DFT results

When As replacing O in bixbyite In<sub>2</sub>O<sub>3</sub> (space group Ia-3) (charge +3, As relaxed off the site, like an interstitial beside a vacancy) is calculated with r2SCAN meta-GGA, the interatomic distance from As to its 2nd nearest In among the neighbours of As and of its original site is 2.85 Å, the spring constant for stretching between arsenic and the 2nd closest indium atom adjacent to it or to its initial position is 3.5 eV/Å², the As–In distance for the 3rd nearest In atom among the neighbors of As and of its initial site is 3.40 Å, the longitudinal spring constant between arsenic and its 3rd nearest indium atom among the neighbors of its relaxed and initial positions is 0.9 eV/Å², the distance r(As–In) to the 4th nearest In (counting atoms neighbouring As or its site before relaxation) is 3.73 Å and the As–In bond-stretching force constant (4th closest In atom among the neighbours of As and of its original site) is 0.5 eV/Å².